Computed values

Bi6MoO12 (P1) by DFT-HSE06 => computed lowest direct bandgap 3.04 eV, computed band gap with SOC 2.52 eV, volumetric mass density 7.48 g/cm3, energy above the lowest-energy combination of other phases 51 meV per atom
PrBi7Ti6O24 (P1) by DFT-HSE06 (remark: 4f levels left out) => computed lowest direct bandgap 4.09 eV, computed band gap with SOC 3.72 eV
SiPN3 (Cc) by DFT-HSE06 => computed lowest direct bandgap 5.85 eV, volumetric mass density 2.99 g/cm3, energy above the lowest-energy combination of other phases 13 meV per atom
BaZn2V2O8 (P-3) by r²SCAN+U => computed lowest direct bandgap 4.14 eV, computed band gap with SOC 4.05 eV